DFT results

Within HSE06+D3, a 2D sheet of monoclinic ZrTeSe₄ (space group P2/m) (2 ML) is found to have an electron affinity χ of 4.52 eV.

The (110) surface of chalcopyrite CuBSe2 (space group I-42d) (7.4 Å film) was studied in WC, where its electron affinity χ equals 3.82 eV.

S substituting for O in a sheet of Sr2ZnO2I2 (1 in 8) was studied in r2SCAN+D4, where its electron affinity χ equals 3.41 eV.

the monoclinic HfCu₂Se₃ (110) surface (space group C2/m) (11.2-Å-thick slab) was studied in HLE16, where its electron affinity χ equals 5.63 eV.

the rhombohedral ordered MgSe₀.₅Te₀.₅ (112̄0) surface (space group R3̄m) (10.0-Å-thick slab) was studied in MS0, where its electron affinity χ equals 3.87 eV.

the monoclinic Al₂InP₂As (010) surface (space group Cm) (8.0-Å-thick slab) was studied in MVS, where its electron affinity χ equals 4.06 eV.

Within r2SCAN, the rhombohedral InScSe₂ (112̄0) surface (space group R3m) (5.7-Å-thick slab) is found to have an electron affinity χ of 3.77 eV.

The (11-20) surface of RbLi2AcBi2 (space group P-3m1) (7.3 Å film) was studied in PBEsol, where its electron affinity χ equals 2.99 eV.

Within HSE06+D3(BJ), a 2D sheet of orthorhombic GaInSe₃ (space group Cmc2₁) (1L nanosheet) is found to have an electron affinity χ of 4.51 eV.

The (010) surface plane of orthorhombic RbSnCl₃ (rubidium tin trichloride) (space group Amm2) (19.0-Å-thick slab) was studied in HSE06 (remark: doubtful: the cells may differ in a second way, such as a distortion that only some of them made, so their differences needn't come from the stated change), where its electron affinity χ equals 2.82 eV.

Within LDA, the trigonal Al₃GaP₃As (112̄0) surface (space group P3m1) (3.9-Å-thick slab) is found to have an electron affinity χ of 3.94 eV.

Within r2SCAN, the orthorhombic CdSrBaAs₂ (010) surface (space group Cmc2₁) (8.7-Å-thick slab) is found to have an electron affinity χ of 1.72 eV.

the tetragonal InNa₄Br₅ (100) surface (space group I4/m) (14.4-Å-thick slab) was studied in r2SCAN, where its electron affinity χ equals 1.77 eV.

the cubic PdRb₂F₆ (111) surface (space group Fm3̄m) (4.9-Å-thick slab) was studied in sX-LDA, where its electron affinity χ equals 4.39 eV.

The (11-20) surface of MgPbF6 (space group R-3) (13.3 Å film) was studied in r2SCAN+SOC, where its electron affinity χ equals 6.39 eV.

Within r2SCAN, the (100) surface of Sr2TeH2 (space group I4/mmm) (12.3 Å film) is found to have an electron affinity χ of 1.80 eV.

The (10-10) surface of CsMnBr3 (space group P63/mmc) (19.6 Å film) was studied in HISS (remark: not the ground state), where its electron affinity χ equals 1.57 eV.

the rhombohedral Hg₃MgSeTe₃ (112̄0) surface (space group R3m) (11.3-Å-thick slab) was studied in HISS, where its electron affinity χ equals 4.29 eV.

Within r2SCAN, a neutral Se vacancy (V_Se) (3-fold site) in a sheet of YHSe₂ (cell size N_atoms = 32) (remark: doubtful) is found to have an electron affinity χ of 4.11 eV.

Within r2SCAN, the orthorhombic ordered Sn₀.₂₅Ge₀.₇₅ (001) surface (space group Cmcm) (6.3 Å thick hydrogen-passivated film) is found to have an electron affinity χ of 3.38 eV.

the tetragonal Sn₄CdSe₅ (100) surface (space group I4/mmm) (8.4-Å-thick slab) was studied in HSE06 (remark: doubtful: this k-mesh is coarse for a metal), where its electron affinity χ equals 3.74 eV.

the orthorhombic PbBa₂F₆ (001) surface (space group Immm) (12.8-Å-thick slab) was studied in HISS, where its electron affinity χ equals 0.42 eV.

the monoclinic LaCa₂SbO₆ (001) surface (space group P2₁/c) (4.1-Å-thick slab) was studied in PBEsol, where its electron affinity χ equals 2.01 eV.

Within PBEsol, the (101) surface plane of tetragonal Ag₂HgBr₄ (silver tetrabromomercurate) (space group I4̄2m) (10.7-Å-thick slab) is found to have an electron affinity χ of 4.94 eV.